[HSE06] (0 1 0)-oriented Sc₂Cr₂CSi₂ surface in C2/m, monoclinic, 8.6 Å slab (remark: doubtful: it includes the strain energy of another functional's geometry): surface energy γ = 2.39 J/m2
[PBEsol] (1 1 0)-oriented Ti₃WRu₂ surface in P4/mmm, tetragonal, 6.5 Å slab: surface energy γ = 2.91 J/m2
[HSE06] (0 1 0)-oriented RuCuO₄ surface in P2₁/c, monoclinic, 8.7 Å slab (remark: doubtful: it includes the strain energy of another functional's geometry): surface energy γ = 0.44 J/m2
[PET-OMat-S (machine-learned potential)] (0 1 0)-oriented InCdBr₃ surface in Pnma, orthorhombic, 8.1 Å slab: surface energy γ = 0.06 J/m2